Calculated properties

* β-Si3N4(0001) with 6.0 F and 6.0 NH per nm², ligand transfer F* + Sn(acac)2 → acac* + SnF(acac), which hands acac to a top Si atom (originally bonded to 3 N and 1 F), 1.50 nm² cell: r2SCAN+rVV10 (remark: not checked against measurements) E_ads before reaction (negative = bound) -0.73 eV, reaction energy before product desorption, relative to the separated reactants -0.27 eV, ΔE_rxn (separated reactants → separated products, lowest-energy surface configuration found) 0.38 eV
* amorphous In-Ga-Zn-O (In:Ga:Zn = 2:1:1), O atom (of a hydroxyl; neighbours Ga at 1.95 Å (which has 4 O), Zn at 2.08 Å (4 O), Zn at 2.10 Å (5 O); H at 0.992 Å; 0.99 Å from the defect) at interstitial H (charge -1; as a hydroxyl; nearest metals Ga at 2.3 Å, Ga at 2.4 Å, Zn at 2.6 Å, Zn at 2.6 Å and Zn at 2.6 Å): r²SCAN (remark: such values missed their lab check; a learned potential made the glass; it may ionize in a larger cell; metals trap two of the electrons, and in HSE06 such forms are almost never as stable as charge +1) NQCC C_Q for ¹⁷O -4.32 MHz, EFG asymmetry parameter η 0.49
* cubic Ta (Im-3m, #229), Os_Ta: PBEsol + defect scattering theory residual resistivity per atomic percent in the dilute limit 1.64 μΩ cm per at.%
* a-In-Ga-Zn-O (In:Ga:Zn = 1:4:1) containing an O_i defect, at a site where it rests at charge 0 as a peroxide ion, with O bonded to Ga at 2.03 Å, Ga at 2.10 Å, and O bonded to Zn at 2.03 Å, In at 2.17 Å, In at 2.25 Å: r²SCAN (remark: a learned potential made the glass; not checked against measurements, and a related check on crystals missed; the RPA puts such levels lower in energy; one site in one model) trap depth Ec − Et (2-/0) 1.30 eV
* amorphous SiO2 with 4.1 OH/nm², reaction O-H* + WCl5 → O-WCl4* + HCl at a full inhibitor layer of (dimethylamino)trimethylsilane (bound by SiMe3(NMe2) + H* → SiC3H9* + C2H7N; 2.8 per nm²), less one molecule per cell,, lateral cell area 1.45 nm², under 10 Pa of gas: transition-state theory on optB88-vdW//r2SCAN+rVV10 (remark: not checked against measurements; one patch of a glass that a learned potential made; the slab has a lower form; with estimated vibrations) Ea for desorption of the gaseous product (Arrhenius, 400 °C) 0.49 eV, lg(k_des/s⁻¹) for gaseous product desorption, T = 400 °C 11.9
* tetragonal P42/nmc Hf0.5Zr0.5O2 with Sc substituting 6.25% of the cation sites and charge-compensating vacancies on 1.56% of the O sites, epitaxially strained to the (001) plane of the polar phase at 0% biaxial strain, in its own lowest-energy orientation, single Hf15Zr15Sc2O63 SQS: HSE06 on r2SCAN+rVV10 geometries (remark: not checked against measurements) calculated energy band gap (counting any defect levels) 5.59 eV
* gaseous LiH⁻, doublet, anion of: lithium hydride: ωB97X-D3(BJ) (remark: more diffuse functions might bind the anion more) internuclear separation R(Li–H) 1.668 Å
* native oxide of tungsten, modeled as amorphous WO3 with 4.1 OH per nm², reaction O-H* + Ru(tmm)(CO)3 → O-Ru(CO)3(tmm·H)* (Ru(tmm)(CO)3 = tricarbonyl(trimethylenemethane)ruthenium) at a full inhibitor layer of (dimethylamino)trimethylsilane (bound by SiMe3(NMe2) + H* → SiC3H9* + C2H7N; 2.7 per nm²), lateral cell area 1.46 nm², under 10 Pa of gas: transition-state theory on optB88-vdW//r2SCAN+rVV10 (remark: not checked against measurements; a higher saddle may lie on the way; one patch of a glass that a learned potential made; the product can fall back, so it assumes a further step that takes 1 s; with estimated vibrations) log10 of the site-normalized net reaction rate in s⁻¹ at 150 °C, with competing channels neglected -40.5, log10 of the site-normalized net reaction rate in s⁻¹ at 250 °C, with competing channels neglected -35.4, log10 of the site-normalized net reaction rate in s⁻¹ at 350 °C, with competing channels neglected -32.0